Simulation summary

According to CCSD(T)//ωB97X-D3(BJ), dissociative electron ionisation of an isolated CoBr<sub>2</sub> molecule giving neutral CoBr, Br⁺ and 2 outgoing electrons (remark: not checked against measurements) has a thermodynamic threshold (T = 0 K) of 15.37 eV.

At the HSE06 level, monoclinic (P21/c) HfO2 with La on 6.25% of the cation sites and Ta on 6.25% of the cation sites (stress-free, one quasi-random Hf28La2Ta2O64 cell) (remark: not checked against measurements) shows a ⟨ε<sub>∞</sub>⟩ of 4.31.

According to r²SCAN+rVV10, Cu(100) slab, initially bare, with Cl surface coverage of 15.8 atoms per square nanometre (1.01 nm² cell) (remark: a rebuilt layer, which a real surface needn't reach; from a provisional projection) has an arithmetic mean of the Cl-Cu ICOHP over added Cl atoms bonded to 3 Cu of -1.47 eV and a mean chlorine–copper bond order (ICOBI) for added chlorine bound to 3 Cu of 0.20.

According to a collision-limit estimate on r²SCAN-D4//PBE0-D3(BJ), the gas-phase reaction Sn(NMe2)2 → Sn(NMe2) + NMe2 (remark: not checked against measurements) has a common logarithm of an upper bound on the high-pressure-limit rate constant in s⁻¹ at 200 °C of -5.9, a common logarithm of an upper bound on the high-pressure-limit rate constant in s⁻¹ at 300 °C of -1.5 and a common logarithm of an upper bound on the high-pressure-limit rate constant in s⁻¹ at 400 °C of 1.6.

According to B2GP-PLYP-D3(BJ)//ωB97X-D3(BJ), the gas-phase dissociative ionization e⁻ + TiCp(NH2)3 → Ti(NH2)3⁺ + Cp + 2 e⁻ (remark: not checked against measurements) has a thermodynamic threshold (T = 0 K) of 9.84 eV.

According to transition-state theory on optB88-vdW//r²SCAN+rVV10, tetrakis(dimethylamido)hafnium adsorbed on a full inhibitor layer of butanal (bound by butanal → C4H7O* + ½ H2; 5.9 per nm²), less one molecule per cell, on Mo(110) (clean surface) (1.54 nm² cell, gas at 10 Pa) (remark: not checked against measurements; with estimated vibrations) has a common logarithm of the fraction of sites occupied by the intact molecule at equilibrium at 250 °C, disregarding reactions of -7.0.

At the binary-encounter-Bethe (BEB) theory on Hartree-Fock orbitals with an ωB97M-V threshold level, gaseous MoSF4 (name: tetrafluorosulfidomolybdenum) (remark: not checked against measurements; Hartree-Fock's electronic state may differ from DFT's) shows a total electron ionization cross section at 12 eV of 0.00979 Å², a total electron ionization cross section at 15 eV of 0.535 Å², a total electron ionization cross section at 20 eV of 1.77 Å², a total electron ionization cross section at 30 eV of 4.88 Å², a total electron ionization cross section at 50 eV of 8.10 Å² and a total electron ionization cross section at 70 eV of 9.37 Å².

According to B2GP-PLYP-D3(BJ)//ωB97X-D3(BJ), the gas-phase dissociative electron attachment e⁻ + SbHF2 → SbHF + F⁻ (remark: not checked against measurements) has a thermodynamic threshold (T = 0 K) of 1.26 eV.

At the PBE0-D3(BJ)//ωB97X-D3(BJ) level, the gas-phase dissociative ionization e⁻ + AsMe2(SMe) → AsMe(SMe)⁺ + CH3 + 2 e⁻ (remark: not checked against measurements) shows a thermodynamic threshold (T = 0 K) of 9.65 eV.

At the scalar-relativistic CCSD(T) level, an isolated F⁰–I⁰ atom pair (lowest electronic state found, head-on collision, by centre-of-mass energy) (remark: not checked against measurements) shows a r<sub>min</sub>(E = 1000 eV) of 0.4893 Å and a r<sub>min</sub>(E = 3000 eV) of 0.3218 Å.

At the r2SCAN level, a Ga atom (bonded to 5 O; to 4 O without the defect; 2.48 Å from the defect) at interstitial H (charge -1; as a hydroxyl; nearest metals Ga at 2.5 Å, Ga at 2.6 Å, Zn at 2.7 Å, Zn at 2.7 Å and Zn at 3.0 Å) in amorphous 2:1:2 indium-gallium-zinc oxide (remark: not checked against measurements; a learned potential made the glass; it may ionize in a larger cell; metals trap two of the electrons, and in HSE06 such forms are almost never as stable as charge +1; includes a lasting rearrangement of the glass; without the cell's charged background, about 0.2 eV higher per unit of positive charge; with the core hole its sign may differ) shows an initial-state Ga 1s binding energy relative to the average for gallium in the defect-free film of -0.33 eV and an initial-state gallium 1s core-electron binding energy minus that of the same atom without the defect of -0.10 eV.

According to LAK on r²SCAN geometries, a Ga atom (bonded to 4 O at 1.85 to 1.88 Å) in amorphous In-Ga-Zn oxide (In:Ga:Zn = 2:2:1) (defect-free, quenched sample 2) (remark: such values missed their lab check; a learned potential made the glass) has a C_Q (e²qQ/h) of ⁷¹Ga of 15.4 MHz.

According to LAK ΔSCF on r²SCAN geometries, an O atom (neighbours Ga at 1.86 Å (which has 4 O), In at 2.15 Å (6 O), In at 2.16 Å (5 O); 2.57 Å from the defect) at interstitial H (charge -1; as H on metal; nearest metals Zn at 1.7 Å, Ga at 1.7 Å, Ga at 3.1 Å, In at 3.4 Å and In at 3.4 Å) in amorphous InGaZnO4 (remark: not checked against measurements; a learned potential made the glass; usually not the lowest form at this charge; includes a lasting rearrangement of the glass; without the cell's charged background, about 0.2 eV higher per unit of positive charge) has a ΔBE(O 1s) relative to the O mean in the defect-free film of -0.39 eV.

At the r2SCAN level, R3m InGaZnO<sub>4</sub> with Nb substituted for 6.25% of the Zn atoms (7.7×10²⁰ cm⁻³) (crystal with Ga and Zn in separate layers, periodic array of neutral dopants, at the undoped r2SCAN lattice, no spin-orbit coupling) (remark: not checked against measurements; the band is ill-defined, so it's taken as rigid; dopant states pin the Fermi level, so the carrier count is an estimate) shows a Fermi level position with respect to the conduction band edge (E<sub>F</sub> − E<sub>c</sub>) of 1.238 eV.

At the PBEsol ΔSCF on r²SCAN+rVV10 geometries level, a Hf atom (bonded to 4 Cl, and to 3 Co of the surface) of intact adsorbed HfCl4 on bare Co(0001) slab (coverage 1.19 per nm²) (remark: its lab check passed, but had no case like this; its calibration, in a metal, may not carry over; about the mean of a spin-split line; less sure for a transition metal in a compound) shows an E<sub>B</sub>(Hf 4f7/2) (E<sub>F</sub> = 0, calibrated to one experimental line) of 15.40 eV.

At the LAK on r²SCAN geometries level, a Zn atom (bonded to 4 O; 3.26 Å from the defect) at interstitial H (charge -1; as a hydroxyl; nearest metals In at 2.6 Å, Zn at 2.6 Å, In at 2.7 Å, Zn at 2.7 Å and In at 2.8 Å) in amorphous 5:1:6 indium-gallium-zinc oxide (remark: such values missed their lab check; a learned potential made the glass; the structure isn't a minimum in HSE06; it may ionize in a larger cell; metals trap two of the electrons, and in HSE06 such forms are almost never as stable as charge +1) shows a ⁶⁷Zn C_Q of -22.1 MHz.

At the r²SCAN+rVV10 level, EtCOOH adsorbed on bare CoSi2(111), ending in a Si-Co-Si trilayer (coverage 0.91 per nm², intact) (remark: at best metastable, as a reacted form is lower in r2SCAN+rVV10) shows a surface deformation energy of 0.06 eV, a deformation energy of the adsorbate of 0.31 eV, an interaction energy of the deformed adsorbate and surface of -1.47 eV and an E<sub>c</sub>^nl contribution to E<sub>ads</sub> of -0.30 eV.

At the ωB97M-V//ωB97X-D3(BJ) level, the gas-phase dissociation InCl2(StBu) → InCl2 + StBu (remark: not checked against measurements) shows an energy required to break the bond at T = 0 K of 2.93 eV.

According to r²SCAN+rVV10, the reaction Sb (adatom) + Si (top layer) → Sb (top layer) + Si (adatom) (incorporation of an adatom) on clean Si(001)-2×1, strained by −3.0% in its plane (2.22 nm² cell) has a change in the cell's outward dipole (with Sb in the top layer, and the Si atom that it displaced as an adatom nearby, from the slab with Sb as an adatom) of -0.03 e Å.

At the r2SCAN level, a-In-Ga-O (In:Ga = 2:1) containing an O_i defect (at a site where it rests at charge 0 as a peroxide ion, with O bonded to Ga at 2.14 Å, In at 2.24 Å, In at 2.44 Å, and O bonded to Ga at 2.05 Å, In at 2.23 Å, In at 2.40 Å, In at 2.63 Å) (remark: a learned potential made the glass; not checked against measurements, and a related check on crystals missed; the RPA puts such levels lower in energy; one site in one model) shows a transition level (0/2−) below E<sub>c</sub> of 1.02 eV.

According to ωB97X-D3(BJ), the abstraction reaction SiH<sub>3</sub>N(CH<sub>3</sub>)<sub>2</sub> + OH → SiH<sub>3</sub>N(CH<sub>2</sub>)(CH<sub>3</sub>) + H<sub>2</sub>O in the gas phase has a C–H bond distance (reacting bond, first reactant) of 1.11 Å, a Mayer bond order (MBO) of the reactive C–H bond in the first reactant of 0.96 and a partial charge on the reacting carbon atom of the first reactant (Hirshfeld) of -0.06 e.

According to r²SCAN+rVV10, Y,Sc-codoped polar orthorhombic (Pca2_1) Hf<sub>0.5</sub>Zr<sub>0.5</sub>O<sub>2</sub> with Y on 6.25% and Sc on 6.25% of the cation sites and compensating vacancies on 3.12% of the O sites (stress-free, one quasi-random Hf14Zr14Y2Sc2O62 cell, single domain, axis 1 the long one and 3 along the polarization as counted from fluorite) (remark: the polar phase is strongly distorted) has an elastic stiffness coefficient C33, clamped-ion contribution of 457 GPa.

According to RPBE//rev-vdW-DF2, CO/NiAl(110), Al/Ni-terminated surface (0.94 nm² cell) (remark: not checked against measurements) has an average adsorption energy per adsorbate at a coverage of 1.1 nm⁻² (negative if bound) of -0.92 eV, an average adsorption energy per adsorbate at a coverage of 4.3 nm⁻² (negative if bound) of -0.92 eV, an average adsorption energy per adsorbate at a coverage of 6.4 nm⁻² (negative if bound) of -0.88 eV, an average adsorption energy per adsorbate at a coverage of 8.5 nm⁻² (negative if bound) of -0.79 eV, an average adsorption energy per adsorbate at a coverage of 9.6 nm⁻² (negative if bound) of -0.67 eV and an average adsorption energy per adsorbate at a coverage of 10.7 nm⁻² (negative if bound) of -0.57 eV.

According to PBEsol on HSE06 geometries, N on O's site next to a vacancy of O in Si2N2O in Cmc21 (charge 0, spin 1/2, about Cs symmetry, nucleus: N with 3 Si at 1.72 to 1.73 Å, 2.74 Å from the atom with the most spin, mean of 2 alike) has an isotropic part of the nitrogen-14 hyperfine tensor of 0.82 MHz, a nitrogen-14 anisotropic hyperfine parameter (A∥ − a)/2 of 2.82 MHz, a ¹⁴N NQCC of -1.73 MHz and an integrated spin magnetization in the atom's Voronoi volume of 0.051 electrons.